Calculated properties

| formula | case | functional | remark | orders of magnitude by which uptake on Cu(111) is faster than on ZrO2 at 150 °C | orders of magnitude by which uptake on Cu(111) is faster than on ZrO2 at 250 °C | orders of magnitude by which uptake on Cu(111) is faster than on ZrO2 at 350 °C |
|---|---|---|---|---|---|---|
| adsorbate-free Cu(111) paired with hydroxylated monoclinic-phase ZrO2(-111) bearing 4.5 bridging OH per square nanometre | initial uptake of Hf(NO3)4 with no inhibitor, 10 Pa precursor partial pressure | transition-state theory on rev-vdW-DF2//r2SCAN+rVV10 (no better than guessing on published processes) | this method missed its lab check on sticking probabilities; first steps on ideal surfaces, not a film's selectivity; this approach missed its lab check on selectivity; uptake on Cu(111) may be too high; uptake on ZrO2 may be too high | 0.0 | 0.0 | 0.0 |